r²SCAN run on Ti4InAl (C2/m, #12) (remark: With all its spins parallel, the crystal lies 15 meV per spin above this order in r2SCAN, which is far less than in the model. So its spins don't follow the model, and none of these values can be relied on) finished: Θ_CW = -445 K